Simulation summary

compound  system  method  remark  E_seg at the most favorable segregation site, relative to a substitutional site in bulk Ru (negative if bound) [eV]
Sn at the Ru/TiN coincidence phase boundary, (0001) plane of Ru against the N-terminated (111) plane of TiN  A = 1.01 nm² per solute, coincidence lattice of 16:13 surface meshes, azimuthal rotation 13.9°, TiN strained by 0.3% and 0.3%  DFT-PBEsol  not checked against measurements; an idealized interface, with no sites tried inside the TiN  -0.46
In at the symmetric [1-100] tilt grain boundary with (11-22) boundary plane in hcp Ru  area per solute atom of 0.95 nm²  RPBE  the same calculation in r2SCAN missed its lab check  -0.57
Ni at the coincidence boundary between Ru (0001) and WC-prototype TaN (0001) terminated by N  A = 1.01 nm² per solute, coincidence lattice of 16:13 surface meshes, azimuthal rotation 13.9°, TaN strained by 2.2% and 2.2%  DFT-PBEsol  not checked against measurements; an idealized interface, with no sites tried inside the TaN  -0.55